Computed values

With r²SCAN, we obtain for Ni3NaO5 [Pnma] a theoretical smallest direct gap of 0.63 eV.
With DD-RSH-CAM with spin-orbit coupling, we obtain for corundum-type Ta2Mg4O9 [P-3c1] a theoretical band-gap energy of 7.63 eV.
With HSE06, we obtain for SrCaSmBiO6 [Pc] (remark: 4f levels left out) a theoretical smallest direct gap of 4.13 eV.
With HSE06, we obtain for stannite Cu2ZnSiTe4 [I-42m] a theoretical smallest direct gap of 1.15 eV and a theoretical electronic band gap E_g with SOC included of 0.81 eV. Experimentally, Cu2ZnSiTe4 (I-42m) has a band gap of 1.47 eV (tetragonal) and a band gap of 1.47 eV (stannite, 300 K, direct).
With r²SCAN, we obtain for OsZr15O32 [P1] (remark: the magnetic order is undecided) a maximum atomic magnetic moment μ_max of 0.94 Bohr magnetons, a μ_0M of 0.04 T and a ferromagnetic stabilization energy relative to the lowest competing magnetic order of 0.0 meV per magnetic atom.
Calculations on TaNb2B4 [Immm] with r²SCAN yield a cell volume per atom of 10.4 Å³ per atom.
With r²SCAN, we obtain for the (001) facet of W4Nb [C2/m] a work function φ of 3.92 eV.
With r²SCAN, we obtain for Co3MnGe2 [P-3m1] a maximum atomic magnetic moment μ_max of 3.29 Bohr magnetons, a μ_0M of 1.01 T, a magnitude of the spin polarization at the Fermi level of 57 % and a ferromagnetic stabilization energy relative to the lowest competing magnetic order of 58 meV per magnetic atom.
With r2SCAN+rVV10, we obtain for Li2ReBr6 [R-3] a cell volume per atom of 25.3 Å³ per atom.
Calculations on HfSiO4 [I41/amd] with r²SCAN yield a self-trapped hole level depth of 1.36 eV, a self-trapping energy E_ST of a hole of 0.36 eV and a STH level depth on oxygen of 1.36 eV.
With r2SCAN+rVV10, we obtain for HgTl2Sb [P4/mmm] a heat of formation of 0.05 eV per atom.
With r²SCAN, we obtain for the (110) facet of SnBa3N [P4/mmm] (remark: perhaps lowered by a distortion) a surface energy of 0.45 J m⁻².
With r²SCAN, we obtain for SmPO4 [P21/c] (remark: 4f moments left out) a net magnetic moment μ of 0.00 Bohr magnetons per atom.
Calculations on IrRu2 [Cmcm] with r2SCAN+rVV10 yield a net magnetic moment μ of 0.00 Bohr magnetons per atom.
Calculations on Mg2GaPN4 [Pc] with r2SCAN+rVV10 yield a net magnetic moment μ of 0.00 Bohr magnetons per atom.
With r²SCAN, we obtain for the (11-1) surface of AgGe2As3 [Cc] a surface energy of 0.46 J m⁻².
Calculations on CrHfB4 [Cmmm] with r²SCAN yield a density of 8.53 g cm⁻³, an E_compound − E_competing phases of 22 meV atom⁻¹, a cohesive energy of 6.46 eV per atom and a N(E_F) of 0.24 per eV per atom.
Calculations on the (111) surface of Hf2CuSi4 [Cmcm] with PBEsol yield a surface energy of 2.04 J m⁻².
With the study of adsorption in HSE06+D4 (starting from r2SCAN+rVV10's structures), we obtain for the (210) surface of Cd4TeSe3 [P-43m] an adsorption energy E_ads of CO calculated using HSE06 with the D4 dispersion correction of -0.34 eV.
With r²SCAN, we obtain for Ga2Y4O9 [P21/c] a density of 5.05 g cm⁻³, an E_compound − E_competing phases of 29 meV atom⁻¹ and a cohesive energy of 6.46 eV per atom.
Calculations on MnBa2O4 [Pnma] with r²SCAN yield a weighted surface energy of the Wulff shape of 0.65 J m⁻², an area fraction of the dominant facet family in the Wulff shape of 22 %, a flatness of the equilibrium crystal shape of 1.137, an elongation of the Wulff shape of 1.09, a degree of sphericity of the equilibrium crystal habit of 0.93 and a 5 nm particle formation energy of -2.521 eV per atom.
With r2SCAN+rVV10, we obtain for AgNiTi4 [P4/mmm] a shear elastic modulus of 57 GPa and a Young's modulus of 150 GPa.
With r²SCAN, we obtain for CaPd2Cu3 [Cmmm] a cell volume per atom of 16.0 Å³ per atom.
With r²SCAN, we obtain for TaGa16La7O36 [P1] a μ_0M of 0.00 T.